Computed values

Q: What does r²SCAN give for Pt6Ge2Si in P-6 ((11-20)-plane biaxial strain: -2.4%)?
A: The density of states within about 0.2 eV of the Fermi level is 0.180 states/eV per atom, the energy relative to the unstrained cell is 3.624 meV/atom and the mean in-plane stress, positive in tension is -1.674 GPa.

Task: estimate the RPBE result for NiSb2 in Pnnm.
Answer: density of states within about 0.2 eV of the Fermi level 0.430 states/eV per atom

Task: estimate the r²SCAN result for Sc3SnC in Pm-3m.
Answer: density of states within about 0.2 eV of the Fermi level 0.483 states/eV per atom

Q: What does LDA give for CuFeSe2 in P3m1?
A: The density of states within about 0.2 eV of the Fermi level is 1.098 states/eV per atom, the mean Fermi velocity is 2.016 10⁵ m/s, the spin polarisation near the Fermi level is -33.54 % and the largest spin moment on one atom is 2.900 μB.

Task: estimate the PBEsol result for NaBa3N in P6_3/mmc (+3% [0001]/[1-100] shear strain).
Answer: density of states within about 0.2 eV of the Fermi level 0.773 states/eV per atom, energy relative to the unstrained cell 0.119 meV/atom and shear stress 0.032 GPa

Task: estimate the r²SCAN+D3(BJ)-ATM result for SnPtSe4 in C2/m.
Answer: density of states within about 0.2 eV of the Fermi level 0.077 states/eV per atom

Q: What does PBEsol give for TiNb2CN2 in Imm2 ([001] axis strained uniaxially by +2.25%)?
A: The density of states within about 0.2 eV of the Fermi level is 0.346 states/eV per atom, the energy relative to the unstrained cell is 6.104 meV/atom and the uniaxial stress, positive in tension is 8.287 GPa.

Task: estimate the LDA result for Ag2Hf2O5 in P4/mmm (in the Na2Hf2O5 lattice) (remark: doubtful).
Answer: density of states within about 0.2 eV of the Fermi level 0.091 states/eV per atom

Task: estimate the revTPSS result for SrCo2ZrO6 in P4/mmm (under an applied pressure of 12 GPa) (remark: doubtful).
Answer: density of states within about 0.2 eV of the Fermi level 0.146 states/eV per atom

Q: What does revTPSS give for ordered Hf0.5Zr0.5SeTe in P2/m ([001] axis strained uniaxially by +1.2%)?
A: The density of states within about 0.2 eV of the Fermi level is 0.137 states/eV per atom.

Task: estimate the LDA result for LiGa in Fd-3m.
Answer: density of states within about 0.2 eV of the Fermi level 0.182 states/eV per atom and mean Fermi velocity 5.117 10⁵ m/s

Q: What does r²SCAN give for TiW in Cmmm ([001] axis strained uniaxially by +2.4%)?
A: The density of states within about 0.2 eV of the Fermi level is 1.357 states/eV per atom and the mean Fermi velocity is 3.994 10⁵ m/s.

Q: What does PBE+D3(BJ) give for VPtS2Se2 in Pm (on the lattice of SnPtS2Se2)?
A: The density of states within about 0.2 eV of the Fermi level is 0.570 states/eV per atom, the spin polarisation near the Fermi level is 78.25 % and the largest spin moment on one atom is 1.284 μB.

Task: estimate the PBE result for Sr2MnRePb4 in I-4m2.
Answer: density of states within about 0.2 eV of the Fermi level 0.809 states/eV per atom, spin polarisation near the Fermi level -19.52 % and largest spin moment on one atom 3.525 μB

Q: What does PBE give for LiCNi3 in Pm-3m?
A: The density of states within about 0.2 eV of the Fermi level is 0.861 states/eV per atom, the spin polarisation near the Fermi level is 22.38 %, the shear modulus (Hill average) is 50.75 GPa, the Young's modulus (Hill average) is 137.8 GPa, the elastic constant C11 is 312.1 GPa and the elastic constant C12 is 86.97 GPa.

Task: estimate the LDA result for Ge2SeCTe5 in P3m1 (remark: doubtful).
Answer: density of states within about 0.2 eV of the Fermi level 0.227 states/eV per atom